Calculated properties

r²SCAN run on Sr3Ga2 [C2/c, #15] finished: shear modulus = 12.9 GPa, Young's modulus = 33.5 GPa, Poisson ratio = 0.30, density = 4.10 g/cm³, hydrostatic bulk modulus = 27.0 GPa, universal anisotropy index = 4.4
HSE06 run on La2FeSbO7 [Imma, #74] finished: calculated least direct gap = 3.67 eV, calculated band gap with spin-orbit coupling = 3.42 eV
r²SCAN run on VCo2Pt [P4/mmm] finished: shear modulus = 133 GPa, Young's modulus = 325 GPa, Poisson ratio = 0.22, density = 12.2 g/cm³, hydrostatic bulk modulus = 194 GPa, universal anisotropy index = 0.55
r²SCAN run on TiP4O12 [C2/c] finished: formation energy = -2.4 eV/atom
r²SCAN run on RuIrGa2 [Fm-3m, #225] finished: mean Bader charge (Ru) = -0.44 e, mean Bader charge (Ir) = -1.08 e, mean Bader charge (Ga) = 0.76 e
r²SCAN run on ScZr2Si2 [P4/mbm, #127] finished: absorption of a small sphere in water (400 to 700 nm) = 14 μm²/μm³, absorption of a small sphere in water (700 to 1350 nm) = 5.3 μm²/μm³
r²SCAN run on RbAgMoO4 [P21/m] finished: electrons per atom (filled shells, Rb 4p) = 6.0, band centre from the valence band top (filled shells, Rb 4p) = -9.44 eV, electrons per atom (filled shells, Ag 4d) = 9.8, band centre from the valence band top (filled shells, Ag 4d) = -1.63 eV, electrons per atom (filled shells, Mo 4d) = 3.5, band centre from the valence band top (filled shells, Mo 4d) = -4.50 eV
r²SCAN run on Tb4Mg3Co2 [P2/m, #10] finished: shear modulus = 24.5 GPa, Young's modulus = 62.5 GPa, Poisson ratio = 0.28, density = 6.32 g/cm³, hydrostatic bulk modulus = 46.2 GPa, universal anisotropy index = 0.85
r²SCAN run on Rb2RhCl2F4 [I4/mmm] finished: energy above hull = 18 meV/atom, cohesive energy = 3.56 eV/atom, density = 3.74 g/cm³
r²SCAN with spin–orbit coupling run on RhPd5Pt4 [C2/m, #12] finished: magnetic anisotropy constant = 5.02 MJ/m³, magnetic anisotropy energy = 4.7 meV per magnetic atom, magnetic anisotropy field = 35 T, magnetic hardness parameter = 7.01, bound on the energy product = 26 kJ/m³, spin magnetisation = 0.36 T
r²SCAN run on In2Sn5 [Immm, #71] finished: colour CIELAB (L*) = 94, colour CIELAB (a*) = 0.00, colour CIELAB (b*) = 0.00, colour CIELAB (C*) = 0.00
r²SCAN run on ordered Pt2Ge0.5Si0.5 [P4/mmm, #123] finished: states at the Fermi level = 0.24 per eV per atom
r²SCAN run on Sc2NbRh5 [Pbam, #55] finished: absorption of a small sphere in water (400 to 700 nm) = 12 μm²/μm³, absorption of a small sphere in water (700 to 1350 nm) = 4.2 μm²/μm³
r²SCAN run on Zr8Rh3Ag [P4/mmm, #123] finished: mean interband ε2 from 800 to 2500 nm = 44
r²SCAN run on BaSrZnGe [F-43m] finished: electrons per atom (filled shells, Ba 5p) = 6.0, band centre from the Fermi level (filled shells, Ba 5p) = -13.83 eV, electrons per atom (filled shells, Zn 3d) = 10, band centre from the Fermi level (filled shells, Zn 3d) = -7.60 eV, electrons per atom (filled shells, Ge 4s) = 1.8, band centre from the Fermi level (filled shells, Ge 4s) = -7.55 eV
r²SCAN run on Ca2IrCuAl [Imm2] finished: states at the Fermi level per eV per atom of its element (Ca 3d) = 0.26, states at the Fermi level per eV per atom of its element (Ir 5d) = 0.36, states at the Fermi level per eV per atom of its element (Cu 3d) = 0.068, states at the Fermi level per eV per atom of its element (Al 3p) = 0.66
HSE06 run on Tl3GdI6 [C2, #5] finished: calculated band gap = 3.3 eV
r²SCAN shifted to the HSE06 gap run on RbH2I3O9 [P1, #1] finished: refractive index at 589 nm (at 52° from a) = 1.91, refractive index at 589 nm (at 35° from c) = 1.97, refractive index at 589 nm (at 37° from b) = 2.03
r²SCAN run on TiVAl6 [P4/mmm, #123] finished: formation energy = -0.3 eV/atom
r²SCAN run on Ca2MgPd3Al4 [P-4m2, #115] finished: reflectance (450 nm) = 62 %, reflectance (550 nm) = 77 %, reflectance (633 nm) = 82 %, reflectance (650 nm) = 82 %
r²SCAN run on YNiRu2Ga4 [R-3m, #166] finished: reflectance (450 nm) = 55 %, reflectance (550 nm) = 54 %, reflectance (633 nm) = 56 %, reflectance (650 nm) = 57 %
r²SCAN run on YBiO4 [I41/a, #88] finished: electrons per atom (filled shells, O 2p) = 4.9, band centre from the valence band top (filled shells, O 2p) = -1.72 eV
r²SCAN run on Au5Zn3 [Cmmm] finished: unscreened plasma energy of free electrons = 7.71 eV, least unscreened plasma energy over polarisations = 7.21 eV, plasmonic quality −ε1/ε2 at 633 nm = 1.4, sunlight absorbed by an opaque piece = 21 %, daylight through a 10 nm film = 33 %, width of hyperbolic range = 0.00 eV
r²SCAN run on Nb3V8Ru [R3m, #160] finished: interband ε2 (3 eV) = 20, interband ε2 (5 eV) = 13
r²SCAN+rVV10 run on dihydrogen monoxide [C2221, #20] finished: energy above hull = 57 meV/atom, cohesive energy = 3.52 eV/atom, density = 1.17 g/cm³ [experimental value: H2O (hexagonal, P63/mmc): cohesive energy = 3.3365 eV per atom (0 K); H2O (ice, P63/mmc): density = 920 kg/m³ (solid)]
r²SCAN run on Y4N2Se2S [C2/m, #12] finished: field gradient Vzz (N) = -1.99 ×10²¹ V/m², field gradient's asymmetry (N) = 0.14, quadrupole coupling size (N) = 0.982 MHz, highest NQR line (N) = 0.770 MHz, field gradient Vzz (Se) = 2.07 ×10²¹ V/m², field gradient's asymmetry (Se) = 0.28
r²SCAN with spin–orbit coupling run on TlH2F3 [C2/c] finished: r2SCAN gap with the coupling = 4.87 eV
r²SCAN+rVV10 run on La2PS [P4/mmm, #123] finished: permittivity at 633 nm (ε1) = 4.8, permittivity at 633 nm (ε2) = 2.8
r²SCAN run on ZrTiZnN [Cmcm, #63] finished: mean Bader charge (Zr) = 1.50 e, mean Bader charge (Ti) = 1.40 e, mean Bader charge (Zn) = -0.96 e, mean Bader charge (N) = -1.94 e
r²SCAN+rVV10 run on TlBi3O4Cl2 [Amm2] finished: energy above hull = 0.0 meV/atom, cohesive energy = 3.78 eV/atom, density = 8.21 g/cm³, formation energy with spin-orbit coupling = -1.234 eV/atom
r²SCAN run on CoRhSb2 [Pnnm] finished: magnetic moment = 0.0 μB/atom
r²SCAN+U run on Li5Co3O8 [C2/m, #12] finished: hole mass (at 8° from the normal to the bc plane) = 2.4 m_e, hole mass (along b) = 8.2 m_e, hole mass (at 8° from c) = 8.8 m_e